With PBEsol, we obtain for HfZr2NbO8 (space group P2/m) a mean bond length between the Nb site and its 8 nearest neighbours of 2.154 Å.